| Compound | Case | Functional | Remark | Result |
|---|---|---|---|---|
| In_Si in tetragonal MoSi2(110) (Mo/Si termination, site depth 4.5 Å) | - | r²SCAN+rVV10 on rescaled rev-vdW-DF2 geometries | the same calculation in rev-vdW-DF2 missed its lab check on pure metals | substitution energy (In taken from gaseous InH3 minus 3/2 H2, Si returned to solid Si) 0.30 eV |
| K-for-Nb substitution in amorphous NbN | site-averaged | r²SCAN | not checked against measurements; a learned potential made the glass | substitution energy (against bulk K and bulk Nb) 3.60 eV |
| isolated Ag impurity on an outermost-layer site of the (100) surface of ferromagnetic Ni | - | r²SCAN+rVV10 on rescaled rev-vdW-DF2 geometries | the same calculation in rev-vdW-DF2 missed its lab check on pure metals | substitution energy (Ag taken from solid Ag, Ni returned to ferromagnetic solid Ni) -0.15 eV; segregation energy (from the like site 5.2 Å deep, negative if this site is favored) -1.43 eV |
| single H-for-Si substitution in the top atomic plane of the Si/Ti-terminated C54-TiSi2(131) slab | axes a < b < c, H sits at the side of the vacancy, whose formation is included | BEEF-vdW on rescaled rev-vdW-DF2 geometries | the same calculation in rev-vdW-DF2 missed its lab check on pure metals | substitution energy (H taken from gaseous ½ H2, Si returned to solid Si) 0.37 eV; segregation energy (from the like site 4.6 Å deep, negative if this site is favored) -1.99 eV |
| Re-for-Cu substitution in amorphous Cu50Ta50 | site-averaged | r²SCAN | not checked against measurements; a learned potential made the glass; only 2 sites gave a value | substitution energy (against bulk Re and bulk Cu) -0.13 eV |
| Ge substituting for one Ti atom at a depth of 0.8 Å in Si/Ti-terminated TiSi(210) | axes labelled so that b < c < a | rev-vdW-DF2 | this method missed its lab check on pure metals | substitution energy (Ge taken from solid Ge, Ti returned to solid Ti) 2.69 eV; segregation energy (from the like site 5.1 Å deep, negative if this site is favored) -1.38 eV |
| single palladium solute atom on a substitutional site 3.0 Å below the (10-10) surface of ruthenium | - | RPBE on rescaled rev-vdW-DF2 geometries | the same calculation in rev-vdW-DF2 missed its lab check on pure metals | substitution energy (Pd taken from solid Pd, Ru returned to solid Ru) 0.63 eV; segregation energy (from the like site 4.6 Å deep, negative if this site is favored) 0.15 eV |
| single rhodium solute atom on a substitutional site 4.6 Å below the (111) surface of platinum | - | r²SCAN+rVV10 on rescaled rev-vdW-DF2 geometries | the same calculation in rev-vdW-DF2 missed its lab check on pure metals | substitution energy (Rh taken from solid Rh, Pt returned to solid Pt) -0.07 eV |